Formula & Space group & Functional & Result \\
\hline
rhombohedral Li₄RaAs₂ & R-3m, No. 166 & r2SCAN shifted to the HSE06 gap & ordinary-ray index of refraction at a wavelength of 589 nm 3.31; nc(589 nm) 3.67 \\
monoclinic PbThF₆ & P2/c, No. 13 & r2SCAN shifted to the HSE06 gap + spin-orbit coupling & nb(589 nm) 1.69; principal refractive index at 589 nm (axis inclined 41° to c) 1.69; principal refractive index at 589 nm (10° from a) 1.71 \\
triclinic NaLi₂TiCl₆ & P1, No. 1 & r2SCAN+U shifted to the HSE06 gap & refractive index at 589 nm for light polarized at 64° to b 1.78; principal refractive index at 589 nm (axis inclined 45° to c) 1.80; principal refractive index at 589 nm (27° from a) 1.81 \\
tetragonal TlAgCu₂F₈ & I422, No. 97 & r2SCAN shifted to the HSE06 gap & ordinary-ray index of refraction at a wavelength of 589 nm 1.86; nc(589 nm) 1.89 \\
Na2AgU2Se6 & C2/m & r2SCAN+rVV10 shifted to the HSE06 gap & principal refractive index at 589 nm (axis inclined 6° to c) 2.70; nb(589 nm) 2.79; n (λ = 589 nm, E nearly ⊥ bc) 2.80 \\
Rb2Zn5P4 & Cmcm & r2SCAN shifted to the HSE06 gap & n (E ∥ a, λ = 589 nm) 3.45; nb(589 nm) 3.60; nc(589 nm) 3.60 \\
trigonal Pb₃Mg₃(TeO₆)(PO₄)₂ & P321, No. 150 & r2SCAN shifted to the HSE06 gap & ordinary-ray index of refraction at a wavelength of 589 nm 1.89; nc(589 nm) 1.87 \\
monoclinic niobium oxide dibromide & C2, No. 5 & r2SCAN+rVV10 shifted to the HSE06 gap & n(589 nm) for E ⊥ bc 2.32; nb(589 nm) 2.48; nc(589 nm) 2.97 \\